DFT results

formula & system & theory & remark & result \\
\hline
gas-phase dissociative ionization e⁻ + AlH2(NEt2) → AlH(NEt2)⁺ + H + 2 e⁻ & - & B2GP-PLYP-D3(BJ)//ωB97X-D3(BJ) & not checked against measurements & thermochemical threshold energy at 0 K 9.64 eV \\
O substituting for N at the 180° domain wall on (21$\bar{3}$0) in wurtzite AlN & inversion domain boundary (IDB*) stepping via migration of its kinks, kink spacing 2½ cells, -2% biaxial strain normal to the polar axis, q = +1, 81 Å² of wall per defect & LDA on r2SCAN+rVV10 geometries & not checked against measurements; uncorrected for its images' field, which can attract the wall & barrier for the wall to step through the defect (easier direction) 1.041 eV; barrier for the wall to step through the defect (harder direction) 1.045 eV; highest overall climb for the wall to pass the defect (easier direction) 1.367 eV; highest overall climb for the wall to pass the defect (harder direction) 1.410 eV \\
bare Cu(111) slab & reaction RuCp2 → C10H9Ru* + H* (by C-H scission; RuCp2 = bis(cyclopentadienyl)ruthenium) at a full inhibitor layer of 3-hexyne (bound by hexyne → C6H9* + ½ H2; 2.7 per nm²), less one molecule per cell,, 1.48 nm² periodic slab, gas held at 10 Pa & transition-state theory on rev-vdW-DF2//r2SCAN+rVV10 & not checked against measurements; an unconfirmed saddle; the inhibitors move aside, over an unknown barrier; with estimated vibrations & Arrhenius activation energy of the reaction from the adsorbed state (250 °C) 1.28 eV; log10 of the rate constant of the reaction from the adsorbed state in s⁻¹ (250 °C) 0.4; log10 of the reverse rate constant in s⁻¹ (250 °C) 5.4; log10 of the reaction probability per collision (250 °C) -9.9 \\
gaseous AlCl3(NHMe2) & name: trichloro(dimethylamine)aluminium & B2GP-PLYP-D3(BJ)//ωB97X-D3(BJ) & not checked against measurements & vertical ionization energy 10.75 eV; adiabatic ionization energy (the cation is in loosely held pieces) 9.67 eV \\
p(2×2) asymmetric-dimer structure of clean Si$_{0.5}$Ge$_{0.5}$(100) & reaction Si2H6 → SiH3* + SiH3*, 1.22 nm² of surface per supercell & optB88-vdW//r2SCAN+rVV10 & r2SCAN+rVV10 missed its lab check on barriers; a lower path may exist; one random arrangement of the alloy & activation barrier (from the adsorbed state) 0.85 eV; transition-state energy (relative to the separated reactants) 0.24 eV \\
gas-phase reaction MoOCl4 → MoOCl3 + Cl & - & rev-vdW-DF2//PBE0-D3(BJ) & - & reaction enthalpy at 298 K 248.0 kJ/mol \\
diamond cubic silicon & aluminum-oxygen pair (Al$_{Si}$–O$_{i}$), charge 0, spin 1/2, about Cs symmetry, nucleus: Si with 4 Si at 2.35 to 2.36 Å, 3.64 Å from the atom with the most spin & PBEsol on HSE06 geometries & this charge is never the stable one; probably depends on the cell's size; sensitive to the k-mesh; the isotropic part lacks core polarization & isotropic ²⁹Si hyperfine coupling a -12.0 MHz; axial ²⁹Si hyperfine coupling b (A∥ = a + 2b) -4.43 MHz \\
Ti(OiPr)4 adsorbed on bare bixbyite In2O3(111) & intact molecule, surface coverage 0.56 nm^-2 & r2SCAN+rVV10 & - & deformation energy of the surface 0.31 eV; deformation energy of the adsorbate 0.99 eV; interaction energy of the deformed adsorbate and surface -4.48 eV; nonlocal dispersion term of the adsorption energy -1.03 eV \\
MnI$_2$ + I⁺ + 2e⁻ channel in the electron ionization of gas-phase MnI$_3$ & - & PBE0-D3(BJ)//ωB97X-D3(BJ) & not checked against measurements; includes a large, rough spin-orbit shift & thermochemical threshold energy at 0 K 11.29 eV \\
an N dangling bond (backed by two Si) near the interface of Si3N4 on Si(001) & 0.0 Å into the Si from interface 2, total charge +1, reaction: among the atoms of N-H + H in a bond of the channel, a step that breaks Si-H and Si-H and forms Si-Si and N-H & HISS + transition-state theory with a kT/h prefactor & one path at one site in one model; a more direct path may be much lower; the same calculation in HSE06 missed its lab check & log10 of the zero-point-corrected reverse rate per second (at 125 °C) -16.8; log10 of the zero-point-corrected reverse rate per second (at 400 °C) -4.4 \\
gas-phase reaction WBr4 + NH3 → WBr3(NH2) + HBr & - & ωB97M-V//PBE0-D3(BJ) & not checked against measurements & reaction enthalpy at 298 K 42.6 kJ/mol; Gibbs energy of reaction at 298 K and 1 bar 36 kJ/mol; Gibbs energy of reaction at 500 K and 1 bar 30 kJ/mol; Gibbs energy of reaction at 700 K and 1 bar 22 kJ/mol \\
gaseous SiMe2(NH2)⁻ & singlet, anion of: amidodimethylsilicon & ωB97X-D3(BJ) & - & Hirshfeld charge on the Si atom -0.16 e; least positive Hirshfeld charge on one methyl ligand -0.30 e; most positive Hirshfeld charge on one methyl ligand -0.28 e; Hirshfeld charge on the amido ligand -0.27 e \\